We ran r2SCAN+rVV10 with HSE06 band edges on the cubic C(110)/tetragonal InGaSb2(100) [zincblende (110)] heterointerface and found that its hole barrier from C into InGaSb2 is -0.49 eV and its electron barrier from InGaSb2 into C is 4.70 eV. When Se in place of P at the interface of Au(001) on InP(001) (1.43×10¹⁴ per cm²) is calculated with r²SCAN (remark: a lone dopant may differ; an idealized interface; this method failed its lab check on Si and Ge), the substitutional impurity energy on the phosphorus site in the bulk region of InP, referenced to the principal interface site is 0.81 eV, the relative energy (P-site substitution in the 6th InP atomic layer vs. main interfacial site) is 0.54 eV, the energy on the P site in the fourth atomic layer of InP relative to the main interface site is 0.32 eV and the relative energy (P site in the 2nd atomic layer of InP vs. main interface site) is 0.00 eV. When P4/mmm MnPd(001) on Pa-3 RuS2(100) is calculated with r2SCAN+rVV10 (remark: this method failed a lab check: work of separation), the work of interfacial separation is 2.35 J/m2. When Zn0.75Mg0.25S0.125Se0.875/Hg0.6875Zn0.3125S0.75Se0.25 on Zn0.75Cd0.25Se(001) is calculated with HSE06+SOC, the electron barrier from Zn0.75Mg0.25S0.125Se0.875 into Hg0.6875Zn0.3125S0.75Se0.25 is -1.392 eV, the hole barrier from Zn0.75Mg0.25S0.125Se0.875 into Hg0.6875Zn0.3125S0.75Se0.25 is -0.267 eV, the calculated band gap Eg of Zn0.75Mg0.25S0.125Se0.875 is 2.526 eV and the calculated band gap Eg of Hg0.6875Zn0.3125S0.75Se0.25 is 0.868 eV. When InSe(0001) [P-6m2] grown on rhombohedral LiCoO2(10-14) is calculated with r2SCAN+rVV10, the work of interfacial separation is 0.36 J/m2, the minimum atom–atom distance between film and substrate is 2.97 Å and the interfacial dipole is 0.07 eV. When monoclinic MoTe2(001) grown on zircon GdVO4(100) is calculated with r2SCAN+rVV10, the minimum atom–atom distance between film and substrate is 3.25 Å and the interfacial dipole is -0.31 eV. We ran r2SCAN+rVV10 with HSE06 band edges on the tetragonal AgInSe2(110)/tetragonal AlInAs2(100) [zincblende (110)] heterointerface (remark: not checked against measurements) and found that its hole barrier from AgInSe2 into AlInAs2 is -0.51 eV and its electron barrier from AlInAs2 into AgInSe2 is -1.02 eV. When the tetragonal MnF2(100)/orthorhombic ScAlN2(010) [wurtzite (10-10)] heterointerface is calculated with r2SCAN+rVV10 with HSE06 band edges, the hole barrier from MnF2 into ScAlN2 is -0.73 eV and the electron barrier from ScAlN2 into MnF2 is -0.12 eV.